Within r2SCAN, polar Pca2₁ Hf$_{0.5}$Zr$_{0.5}$O$_2$ containing Y on 6.25% of cation sites together with compensating O-site vacancies on 1.56% of O sites ((111) film, equibiaxial strain +1%, one SQS realization, cell contents Hf$_{15}$Zr$_{15}$Y$_2$O$_{63}$) (remark: not checked against measurements) is found to have a mean static permittivity (at fixed strain) of 25.0, a static permittivity normal to the film (at fixed strain) of 23.8, a mean optical permittivity of 4.79, a static permittivity along the long axis a (at fixed strain) of 21.0, a static permittivity along b (at fixed strain) of 26.5 and a static permittivity along the polar axis c (at fixed strain) of 27.4.

Within HSE06, HfO$_2$:B (12.5 cat%) in the monoclinic P21/c phase with compensating V_O on 3.12% of sites (cell and ions relaxed to zero stress, single Hf$_{28}$B$_4$O$_{62}$ SQS cell) is found to have a mean static permittivity (at fixed strain) of 15.2, a lowest principal static permittivity (at fixed strain) of 13.4, a middle principal static permittivity (at fixed strain) of 15.4 and a highest principal static permittivity (at fixed strain) of 16.8.

Within r²SCAN+rVV10, polar Pca2₁ ZrO$_2$ containing Sr on 3.12% of cation sites together with compensating O-site vacancies on 1.56% of O sites ((111) film, equibiaxial strain -3%, one SQS realization, cell contents Zr$_{31}$SrO$_{63}$) (remark: not checked against measurements) is found to have a mean static permittivity (at fixed strain) of 24.4, a static permittivity normal to the film (at fixed strain) of 26.3, a mean optical permittivity of 5.01, a static permittivity along the long axis a (at fixed strain) of 20.1, a static permittivity along b (at fixed strain) of 23.8 and a static permittivity along the polar axis c (at fixed strain) of 29.2.

Within r2SCAN, ZrO$_2$:Sc (6.25 cat%) in the monoclinic P21/c phase with compensating V_O on 1.56% of sites (film constrained in plane to the (001) net of the polar phase, biaxially strained by +3%, own lowest-energy orientation, alloy modeled by one Zr$_{30}$Sc$_2$O$_{63}$ SQS) (remark: not checked against measurements) is found to have a mean static permittivity (at fixed strain) of 20.3, a static permittivity normal to the film (at fixed strain, with its long axis in the film's plane and its twofold axis in the film's plane) of 21.9, a mean optical permittivity of 4.79, a lowest principal static permittivity (at fixed strain) of 17.5, a middle principal static permittivity (at fixed strain) of 21.3 and a highest principal static permittivity (at fixed strain) of 22.0.

polar Pca2₁ ZrO$_2$ containing Y on 12.5% of cation sites together with compensating O-site vacancies on 3.12% of O sites ((001) film, equibiaxial strain +2%, one SQS realization, cell contents Zr$_{28}$Y$_4$O$_{62}$) was studied in r2SCAN (remark: not checked against measurements; a more distorted form of the stress-free polar phase is lower), where its mean static permittivity (at fixed strain) equals 28.1, its static permittivity normal to the film (at fixed strain) equals 31.6, its mean optical permittivity equals 4.81, its static permittivity along the long axis a (at fixed strain) equals 22.8, its static permittivity along b (at fixed strain) equals 30.0 and its static permittivity along the polar axis c (at fixed strain) equals 31.6.

tetragonal-phase Hf$_{0.5}$Zr$_{0.5}$O$_2$ with space group P42/nmc (film constrained in plane to the (111) net of the polar phase, biaxially strained by +1%, own lowest-energy orientation, alloy modeled by one Hf$_{16}$Zr$_{16}$O$_{64}$ SQS) was studied in r2SCAN (remark: the same calculation in r2SCAN+rVV10 missed its lab check; functionals disagree widely), where its mean static permittivity (at fixed strain) equals 125.5, its static permittivity normal to the film (at fixed strain, with its fourfold axis at about 55° to the film's normal) equals 49.9, its lowest principal static permittivity (at fixed strain) equals 17.3, its middle principal static permittivity (at fixed strain) equals 70.3 and its highest principal static permittivity (at fixed strain) equals 289.0.

Hf$_{0.5}$Zr$_{0.5}$O$_2$ (Pca2₁) doped with Ge at 6.25% of the cation sublattice ((111) film, equibiaxial strain -1%, one SQS realization, cell contents Hf$_{15}$Zr$_{15}$Ge$_2$O$_{64}$) was studied in LDA (remark: not checked against measurements), where its mean static permittivity (at fixed strain) equals 23.0, its static permittivity normal to the film (at fixed strain) equals 24.4, its mean optical permittivity equals 5.29, its static permittivity along the long axis a (at fixed strain) equals 19.3, its static permittivity along b (at fixed strain) equals 24.8 and its static permittivity along the polar axis c (at fixed strain) equals 25.0.

monoclinic (P21/c) ZrO$_2$ with Sc on 6.25% of cation sites and F on 3.12% of anion sites (cell and ions relaxed to zero stress, single Zr$_{30}$Sc$_2$O$_{62}$F$_2$ SQS cell) was studied in PBEsol, where its mean static permittivity (at fixed strain) equals 20.1, its lowest principal static permittivity (at fixed strain) equals 16.7, its middle principal static permittivity (at fixed strain) equals 21.0 and its highest principal static permittivity (at fixed strain) equals 22.5.

perovskite SrTiO3 with 1 Ca for Ti and 1 O vacancy in 8 formula units (lowest arrangement found, stress-free, space group P1, pseudocubic axes a ≤ b ≤ c, single domain at 0 K and fixed strain) was studied in r²SCAN+rVV10 with PBEsol's Born charges and ε∞ (remark: this method missed its lab check; a very soft mode makes the permittivity uncertain along one axis; the cell is polar, so this may be a frozen ferroelectric's response; omits the quantum motion that keeps real SrTiO3 non-polar), where its mean static permittivity equals 93.4, its static permittivity along a equals 64.6, its static permittivity along b equals 135 and its static permittivity along c equals 81.1.

HfO$_2$:La (6.25 cat%) in the monoclinic P21/c phase with compensating V_O on 1.56% of sites (film constrained in plane to the (111) net of the polar phase, biaxially strained by +1%, own lowest-energy orientation, alloy modeled by one Hf$_{30}$La$_2$O$_{63}$ SQS) was studied in PBEsol (remark: not checked against measurements), where its mean static permittivity (at fixed strain) equals 19.9, its static permittivity normal to the film (at fixed strain, with its long axis at about 55° to the film's normal, its twofold axis at about 55° to the film's normal and the normal within its obtuse angle) equals 21.1, its mean optical permittivity equals 5.12, its lowest principal static permittivity (at fixed strain) equals 17.2, its middle principal static permittivity (at fixed strain) equals 20.7 and its highest principal static permittivity (at fixed strain) equals 21.8.

HfO$_2$:Dy (18.8 cat%) in the monoclinic P21/c phase with compensating V_O on 4.69% of sites (cell and ions relaxed to zero stress, single Hf$_{26}$Dy$_6$O$_{61}$ SQS cell) was studied in r2SCAN, where its mean static permittivity (at fixed strain) equals 17.2, its lowest principal static permittivity (at fixed strain) equals 15.2, its middle principal static permittivity (at fixed strain) equals 17.7 and its highest principal static permittivity (at fixed strain) equals 18.6.

Within r²SCAN+rVV10 with PBEsol's Born charges and ε∞, La/Al co-doped SrTiO$_3$ perovskite (1 La replacing Sr and 1 Al replacing Ti per 4 f.u.) (lowest arrangement found, (110) film at -2% biaxial strain, space group Pm, pseudocubic axes a ≤ b, single domain at 0 K and fixed strain) (remark: this method missed its lab check; for one orientation of the dopants; the cell is polar, so this may be a frozen ferroelectric's response; its symmetry isn't settled; omits the quantum motion that keeps real SrTiO3 non-polar) is found to have a mean static permittivity of 63.4, a static permittivity normal to the film of 70.4, a static permittivity along a of 74.9, a static permittivity along b of 74.9 and a static permittivity along c of 40.5.